GaSe, 2D form
functional: r²SCAN
average in-plane Young's modulus Y_2D: 77.12 N/m